Calculated properties

Compound, Space group, System, Method, Remark, Result
Nb4 Pd1, Fmmm, -, PBEsol, -, V/N 16.8 Å^3/atom
Cu1 Hf2 N1 Zr1, P4/mmm, -, PBEsol, without LO-TO splitting, highest phonon wavenumber at q = 0 (without LO–TO splitting) 633 1/cm
orthorhombic RuB2, -, +1.5% shear strain between [001] and [100], PBEsol, without LO-TO splitting, highest phonon wavenumber at q = 0 (without LO–TO splitting) 836 1/cm
H1 Rb1 Sn1, P2_1/m, -, r2SCAN, -, avg. NN distance at the Rb site (3 neighbors) 2.859 Å
F6 Li1 Rb1 Zn1, P312, +0.75% uniaxial strain along [0001], PBEsol, "doubtful: the average over energy may be far from the value at the Fermi level itself, and can even change the other way", mean density of states in a window of roughly ±0.2 eV centred on E_F 1.237 states/eV per atom
Al3 As3 Ga1 Sb1, Cm, -1.5% biaxial strain in the (100) plane, HSE06, -, calculated E_g 1.38 eV
Ni6AgSb, P-6m2, on the lattice of Ni6InSb, LDA, -, calculated E_g 0.00 eV
TiPS, P4/nmm, on the lattice of ZrPS, optB86b-vdW, -, calculated E_g 0.00 eV